Simulation summary

HSE06 predicts that Mn on Y's site in cubic Y2O3 (Ia-3) (on the Y site with 6 O neighbours at a mean 2.28 Å, net spin 3 μB at charge +1 and 4 μB at charge 0) (remark: such barriers missed their lab check, and real ones can be far lower) has a Marcus-theory energy barrier to electron capture, initial charge +1 of 0.75 eV.
HISS predicts that the Ge_Ga-V_Ga associate in gallium nitride (M_tot = 3 μ_B at q = +1, M_tot = 2 μ_B at q = 0) (remark: the spin is unsure; such barriers missed their lab check, and real ones can be far lower) has a Marcus-theory energy barrier to electron capture, initial charge +1 of 1.27 eV, a hole capture barrier Eb (classical, CCD, initial charge state q = 0) of 0.20 eV and a Marcus barrier for hole capture in charge state 0 of 0.18 eV.
r²SCAN predicts that the Sr_Hf-V_O associate in monoclinic hafnia (O site with Hf coordination number 3 and average bond distance 2.08 Å, supercell moment 0 μB for charge +2, 1 μB for charge +1, metastable atomic arrangement for charge +1) (remark: one charge is never the lowest (negative U); other motions may carry the capture; the carrier moves to other atoms on the way, and a lower barrier may exist; such barriers missed their lab check, and real ones can be far lower) has a Marcus-theory energy barrier to electron capture, initial charge +2 of 0.03 eV.
HISS gives Al on Si's site next to C on Si's site in beta-Si3N4 (P63/m) (net spin 1 μB at charge 0 and 0 μB at charge -1, in a metastable form at charge 0) (remark: such barriers missed their lab check, and real ones can be far lower) a Marcus barrier for hole capture in charge state -1 of 0.03 eV.
HISS predicts that the Ge_Si-Se_Si associate in silicon (M_tot = 0 μ_B at q = +2, M_tot = 1 μ_B at q = +1) (remark: such barriers missed their lab check, and real ones can be far lower) has a Marcus-theory energy barrier to electron capture, initial charge +2 of 2.37 eV.
HISS gives a Ni_Ga center in gallium phosphide (M_tot = 3 μ_B at q = 0, M_tot = 2 μ_B at q = -1) (remark: the carrier changes its orbital on the way; a real capture probably passes through an excited state; such barriers missed their lab check, and real ones can be far lower) a Marcus barrier for hole capture in charge state -1 of 0.01 eV.
r²SCAN predicts that the S_O-V_O associate in monoclinic gallium(III) oxide (3-fold Ga-coordinated O site (mean distance 1.91 Å) and 3-fold Ga-coordinated O site (mean distance 1.87 Å), total magnetic moment 1 μB for q = +1 and 0 μB for q = 0, metastable configuration for q = +1) (remark: one charge is never the lowest (negative U); the host also self-traps holes; such barriers missed their lab check, and real ones can be far lower) has a Marcus barrier for hole capture in charge state 0 of 0.00 eV.
HISS gives a N_O center in rhombohedral perovskite LAO (M_tot = 2 μ_B at q = +1, M_tot = 1 μ_B at q = 0) (remark: one charge is never the lowest (negative U); the spin is unsure; such barriers missed their lab check, and real ones can be far lower) a Marcus-theory energy barrier to electron capture, initial charge +1 of 2.22 eV, a hole capture barrier Eb (classical, CCD, initial charge state q = 0) of 0.11 eV and a Marcus barrier for hole capture in charge state 0 of 0.08 eV.
HSE06 gives the Zn_Al-V_Al associate in aluminum nitride (M_tot = 3 μ_B at q = -1, M_tot = 2 μ_B at q = -2) (remark: the spin is unsure; the pair isn't bound at some charges; such barriers missed their lab check, and real ones can be far lower) a Marcus barrier for hole capture in charge state -2 of 1.14 eV.
HSE06 gives a Rh_Hf center in ordered Hf0.5Zr0.5O2 (Pc) (total magnetization (μB): 1 for q = -2, 0 for q = -3, metastable minimum for q = -2) (remark: the host also self-traps holes; such barriers missed their lab check, and real ones can be far lower) a Marcus barrier for hole capture in charge state -3 of 1.28 eV.